DFT results

CuNb11O12 in I4/mmm, #139 | DFT-PBEsol | lattice constant a 8.398 Å | lattice parameter c 8.284 Å
OsSi in Pm-3m, #221, Os-site Ru, 1-in-16 replacement | DFT-r2SCAN | lattice constant a 2.935 Å | mean dopant-site bond length (CN = 8) 2.537 Å | per-atom volume change ΔV/V_0 -0.134 %
Ni2Sn3 in R-3c | DFT-PBEsol | lattice constant a 6.372 Å | lattice parameter c 16.34 Å | theoretical density 8.210 g cm⁻³ | nearest-neighbor distance averaged over all atoms 2.528 Å | minimum atomic pair distance r_min 2.528 Å
As2Se3 in C2/m, Ru substituting for As (6-fold site), 1 in 12 | r2SCAN+rVV10 | lattice constant a 13.54 Å | cell length b 3.721 Å | mean dopant-site bond length (CN = 6) 2.508 Å
Fe3Si4 in C2/m | DFT-r2SCAN | lattice constant a 11.04 Å | cell length b 3.696 Å | lattice parameter c 4.683 Å | theoretical density 5.069 g cm⁻³ | nearest-neighbor distance averaged over all atoms 2.354 Å | β angle of the conventional unit cell 106.4 deg
wurtzite MgSe, Mg-site Sb, 1-in-24 replacement | DFT-HSE06 | lattice constant a 4.247 Å | lattice parameter c 6.863 Å | mean dopant-site bond length (CN = 4) 2.903 Å | per-atom volume change ΔV/V_0 1.631 %
ordered GaTe0.375S0.625 in P1, #1, S-site Br (site 4 of 5), 1-in-10 replacement | rVV10 | lattice constant a 3.898 Å | cell length b 6.743 Å | lattice parameter c 16.61 Å | mean dopant-site bond length (CN = 3) 2.723 Å | per-atom volume change ΔV/V_0 1.891 %
GeS2 in Fdd2, Zn substituting for Ge (site 1 of 2), 1 in 12 | DFT-HSE06 | lattice constant a 10.29 Å | cell length b 22.73 Å | lattice parameter c 8.975 Å | mean dopant-site bond length (CN = 4) 2.362 Å | per-atom volume change ΔV/V_0 0.760 %